We ran r2SCAN + SOC on holes in cubic SrHfO3 in Pm-3m, no. 221 and found that its thermoelectric power at 900 K and a carrier density of 1e+18 cm⁻³ is 868 μV K⁻¹, its thermoelectric power at 900 K and a carrier density of 1e+19 cm⁻³ is 670 μV K⁻¹, its thermoelectric power at 900 K and a carrier density of 1e+20 cm⁻³ is 472 μV K⁻¹ and its thermoelectric power at 900 K and a carrier density of 1e+21 cm⁻³ is 276 μV K⁻¹. We ran HSE06 + SOC on holes in SiC in P3m1 and found that its thermoelectric power at 900 K and a carrier density of 1e+18 cm⁻³ is 736 μV K⁻¹, its thermoelectric power at 900 K and a carrier density of 1e+19 cm⁻³ is 538 μV K⁻¹ and its thermoelectric power at 900 K and a carrier density of 1e+21 cm⁻³ is 160 μV K⁻¹. We ran HSE06 + SOC on electrons in Ba3SrNb2O9 in P63/mmc and found that its thermoelectric power at 900 K and a carrier density of 1e+18 cm⁻³ is -781 μV K⁻¹, its thermoelectric power at 900 K and a carrier density of 1e+19 cm⁻³ is -583 μV K⁻¹, its thermoelectric power at 900 K and a carrier density of 1e+20 cm⁻³ is -385 μV K⁻¹ and its thermoelectric power at 900 K and a carrier density of 1e+21 cm⁻³ is -190 μV K⁻¹. We ran HSE06 + SOC on electrons in B1 YP and found that its thermoelectric power at 900 K and a carrier density of 1e+18 cm⁻³ is -21 μV K⁻¹, its thermoelectric power at 900 K and a carrier density of 1e+19 cm⁻³ is -22 μV K⁻¹, its thermoelectric power at 900 K and a carrier density of 1e+20 cm⁻³ is -33 μV K⁻¹ and its thermoelectric power at 900 K and a carrier density of 1e+21 cm⁻³ is -50 μV K⁻¹. When holes in CaTi(SO4)3 in R3c, no. 161 is calculated with HSE06 + SOC (remark: The holes are so heavy that they may hop rather than move in bands, which the calculation assumes), the thermoelectric power at 900 K and a carrier density of 1e+18 cm⁻³ is 824 μV K⁻¹, the thermoelectric power at 900 K and a carrier density of 1e+19 cm⁻³ is 626 μV K⁻¹, the thermoelectric power at 900 K and a carrier density of 1e+20 cm⁻³ is 427 μV K⁻¹ and the thermoelectric power at 900 K and a carrier density of 1e+21 cm⁻³ is 227 μV K⁻¹. When electrons in BaPbO3 in Imma is calculated with r2SCAN + SOC (remark: The undoped crystal's own electrons and holes change the coefficient by 10 μV/K or more up to 10¹⁸ per cm³ at 300 K, up to 10¹⁹ at 600 K and up to 10²⁰ at 900 K, and the second set's often at heavier doping and lower temperature too. Those values hang on the gap, and on giving electrons and holes the same relaxation time. r2SCAN usually makes a gap too narrow. HSE06 gives these bands a gap of 0.49 eV), the thermoelectric power at 900 K and a carrier density of 1e+18 cm⁻³ is -66 μV K⁻¹, the thermoelectric power at 900 K and a carrier density of 1e+19 cm⁻³ is -91 μV K⁻¹ and the thermoelectric power at 900 K and a carrier density of 1e+20 cm⁻³ is -147 μV K⁻¹. When electrons in Sr2OTe in P4/nmm is calculated with HSE06 + SOC, the thermoelectric power at 900 K and a carrier density of 1e+18 cm⁻³ is -525 μV K⁻¹, the thermoelectric power at 900 K and a carrier density of 1e+19 cm⁻³ is -329 μV K⁻¹ and the thermoelectric power at 900 K and a carrier density of 1e+20 cm⁻³ is -148 μV K⁻¹. When electrons in GeAsS in Pnna, no. 52 is calculated with r2SCAN + SOC, the thermoelectric power at 900 K and a carrier density of 1e+18 cm⁻³ is -706 μV K⁻¹, the thermoelectric power at 900 K and a carrier density of 1e+19 cm⁻³ is -508 μV K⁻¹, the thermoelectric power at 900 K and a carrier density of 1e+20 cm⁻³ is -312 μV K⁻¹ and the thermoelectric power at 900 K and a carrier density of 1e+21 cm⁻³ is -128 μV K⁻¹.